First-principles data

We ran DFT-HSE06 on Nb_Hf–Va_O in monoclinic hafnium(IV) oxide (charge 0, spin 1/2, on the O site with 4 Hf at a mean 2.20 Å, about C1 symmetry, nucleus: Hf with 7 O at 2.04 to 2.24 Å, 3.56 Å from the atom with the most spin) and found that its net spin on the atom (in its Voronoi cell) is 0.002 electrons and its net d spin on the atom (in its PAW sphere) is 0.002 electrons.

When gaseous ZnCl2(NMe3) (name: dichloro(trimethylamine)zinc) is calculated with G0W0@ωB97X-D3(BJ)//ωB97X-D3(BJ) (remark: not checked against measurements), the binding energy of occupied level 2 (counted from the highest, with levels of like energy grouped) is 10.7 eV, the binding energy of occupied level 3 (counted from the highest, with levels of like energy grouped) is 11.1 eV, the binding energy of occupied level 4 (counted from the highest, with levels of like energy grouped) is 11.4 eV, the binding energy of occupied level 5 (counted from the highest, with levels of like energy grouped) is 11.7 eV, the binding energy of occupied level 6 (counted from the highest, with levels of like energy grouped) is 13.0 eV and the binding energy of occupied level 7 (counted from the highest, with levels of like energy grouped) is 14.2 eV.

When a V_As–H complex near the Al₂O₃/cation-terminated In₀.₅Ga₀.₅As(001) interface (4.9 Å into In₀.₅Ga₀.₅As from interface 1 (cation-terminated top (001) face of In₀.₅Ga₀.₅As, in contact with Al₂O₃)) is calculated with HISS (remark: one site in one model; shallow levels aren't counted), the stable charge with the Fermi level at the VBM of In0.5Ga0.5As is 2 e and the stable charge with the Fermi level at the CBM of In0.5Ga0.5As is 0.00 e.

We ran rev-vdW-DF2//r2SCAN+rVV10 on the etch step (*O)2SiF2 + HCl(g) + NH3(g) → (*O)SiClF2 + *OH + NH3(g) (HCl breaking the Si-O back bond, with NH3 as the proton's relay) on hydroxylated α-quartz SiO₂(0001) (9.7 geminal silanols/nm²) (1.44 nm² surface cell) (remark: r2SCAN+rVV10 missed its lab check on barriers; a better way to the gas may need less; a higher saddle may lie on the way; a proton is already shared or passed in the adsorbed state; the saddle covers only a later part of the step) and found that its overall barrier (largest rise from any state to a later one, desorption included) is 2.18 eV.

We ran LAK on r2SCAN geometries on a hydroxyl's O at interstitial H (charge -1; with two electrons trapped on metals) in a-In-Zn-O (cation ratio In:Zn = 2:1) (remark: such values missed their lab check; a learned potential made the glass; most sites may ionize in a larger cell; some sites aren't minima in HSE06; most sites include a lasting rearrangement of the glass; most sites are probably less stable than at charge +1) and found that its size of the quadrupole coupling C_Q of ¹⁷O (mean over 33 sites) is 5.73 MHz, its size of the quadrupole coupling C_Q of ¹⁷O (lowest of 33 sites) is 4.37 MHz, its size of the quadrupole coupling C_Q of ¹⁷O (highest of 33 sites) is 7.92 MHz, its scatter (1σ) of the size of the quadrupole coupling C_Q of ¹⁷O (over 33 sites) is 0.80 MHz, its size of the quadrupole coupling C_Q of ¹⁷O (mean over the 6 sites where it's bonded to 2 In) is 5.87 MHz and its size of the quadrupole coupling C_Q of ¹⁷O (mean over the 7 sites where it's bonded to 2 In and 1 Zn) is 5.62 MHz.

When the 12 O atoms (those within 4 Å of the defect) at an O vacancy (charge +2; the missing O was bonded to 3 Ga; nearest metals Ga at 2.0 Å, Ga at 2.2 Å, Ga at 2.3 Å, Ga at 3.2 Å and In at 3.5 Å) in a-In-Ga-O (cation ratio In:Ga = 1:1) is calculated with DFT-r2SCAN (remark: not checked against measurements; a learned potential made the glass; without the cell's charged background, about 0.2 eV higher per unit of positive charge), the mean initial-state O 1s binding-energy shift (relative to the same atoms without the defect) is 0.14 eV.

When a surface Ta atom (bonded to 5 N and H, and to C of the adsorbate; 0.7 Å below the adsorbate-free surface's top heavy atom; one of 2 alike) beside intact adsorbed InMe3 on bare cubic TaN(100), distorted (coverage 0.65 per nm²) is calculated with r2SCAN on r2SCAN+rVV10 geometries (remark: the thin slab distorts; the surface is metastable, as it has a lower form; at best metastable, as a reacted form is lower), the Bader charge of Ta (ground state) is 1.84 e and the Bader charge of Ta (with the core hole, counting its charge) is 1.34 e.

When transfer of the Cp ring from adsorbed Al(CH₃CH(CH₂)CH₃)2(Cp) to the Al-terminated NiAl(100) surface, leaving Al(CH₃CH(CH₂)CH₃)2* is calculated with rev-vdW-DF2 (remark: this method puts whole depositions too far uphill; a bond is so stretched that an adsorbate may be little more than its pieces; an adsorbate's ring lies on the surface, and has nearly left its metal), the reaction energy (each species adsorbed separately) is -0.66 eV.

When Se(CF₃)₂ → Se(CF₃) + CF₃ (gas phase) is calculated with CCSD(T)//ωB97X-D3(BJ) (remark: not checked against measurements), the bond dissociation energy at 0 K is 2.70 eV.

When a single Nb adatom on monolayer MoTe2 is calculated with r2SCAN+rVV10 (remark: this method missed its lab check on metal adatoms; one such structure, met by chance), the adsorption energy from the free atom, once it has entered or rearranged the surface is -4.152 eV.

We ran rev-vdW-DF2 on adsorbed SiCl₄ → adsorbed SiCl₃ + adsorbed Cl on Co/Si-terminated CoSi(100) bearing 2.6 acac ligands per nm² (1.56 nm² cell, acac: acetylacetonate) (remark: this method missed its lab check on clean surfaces' barriers; it binds differently on the clean surface; the clean surface's cell may differ in width) and found that its energy of the transition state less that on the clean surface, both relative to the gas is 1.19 eV.

We ran DFT-r2SCAN on Fe migration by the interstitial mechanism in theta-Al2O3 (C2/m) (path: the lowest for long-range travel along one line, charge +3) (remark: a rival form or path lies close; the supercell may bias an open shell's anisotropy; it may have changed its form; not checked against measurements) and found that its migration barrier at -2% biaxial strain in the (001) plane is 0.652 eV.